Computed values

- InVTe2O8 in P21/c, scheme: MBD-FI, parts: layers: HSE06+TS (on r²SCAN+U+rVV10's structures) HSE06+TS exfoliation energy 31.0 meV/Å^2
- Bi3B5O12 in Pnma, scheme: MBD-FI, parts: layers: HSE06+TS (on r²SCAN+rVV10's structures) HSE06+TS exfoliation energy 65.16 meV/Å^2
- MnMoTeO6 in P21212, scheme: MBD-FI, parts: layers: HSE06+TS (on r²SCAN+U+rVV10's structures) HSE06+TS exfoliation energy 32.6 meV/Å^2
- Zr(HPO3)2 in P-3m1, scheme: MBD-FI, parts: layers: HSE06+TS (on r²SCAN+D4's structures) HSE06+TS exfoliation energy 23.7 meV/Å^2
- CrGeTe3 in R-3, scheme: MBD-FI, parts: layers: HSE06+TS (on r²SCAN+rVV10's structures) HSE06+TS exfoliation energy 20.8 meV/Å^2
- β-gallium(II) sulfide in P63/mmc, scheme: MBD-FI, parts: layers: HSE06+TS (on r²SCAN+rVV10's structures) HSE06+TS exfoliation energy 22.0 meV/Å^2
- ZnRe2O8 (zinc perrhenate) in P-3m1, scheme: MBD-FI, parts: layers: HSE06+TS (on r²SCAN+rVV10's structures) HSE06+TS exfoliation energy 28.0 meV/Å^2
- PtTe in R-3m, scheme: MBD-FI, parts: layers: HSE06+TS (on r²SCAN+D4's structures) HSE06+TS exfoliation energy 52.1 meV/Å^2
- t-barium tetrafluorostannate, scheme: MBD-FI, parts: layers: HSE06+TS (on r²SCAN+rVV10's structures) HSE06+TS exfoliation energy 29.9 meV/Å^2
- PbFCl-type lead fluoroiodide, scheme: MBD-FI, parts: layers: HSE06+TS (on r²SCAN+rVV10's structures) HSE06+TS exfoliation energy 15.0 meV/Å^2
- TiS3 in P21/m, scheme: MBD-FI, parts: layers: HSE06+TS HSE06+TS exfoliation energy 28.4 meV/Å^2
- 3R-niobium disulphide, scheme: MBD-FI, parts: layers: HSE06+TS (on r²SCAN+rVV10's structures) HSE06+TS exfoliation energy 35.6 meV/Å^2
- brucite magnesium dihydroxide, scheme: MBD-FI, parts: layers: HSE06+TS (on r²SCAN+rVV10's structures) HSE06+TS exfoliation energy 51.3 meV/Å^2
- Al2Si4O10(O2) in P-1, scheme: MBD-FI, parts: layers: HSE06+TS (on r²SCAN+rVV10's structures) HSE06+TS exfoliation energy 20.5 meV/Å^2
- distorted 1T-niobium ditelluride, scheme: MBD-FI, parts: layers: HSE06+TS (on r²SCAN+rVV10's structures) HSE06+TS exfoliation energy 38.38 meV/Å^2
- TaPtTe5 in Cmcm, scheme: MBD-FI, parts: layers: HSE06+TS (on r²SCAN+D4's structures) HSE06+TS exfoliation energy 22.96 meV/Å^2